Calculations on RuB$_{2}$ (ruthenium diboride) (Pmmn) ([001], [100] shear strain component = +0.75%) with WC yield a density of states N(E) averaged over approximately E$_{F}$ ± 0.2 eV of 0.213 states/eV per atom.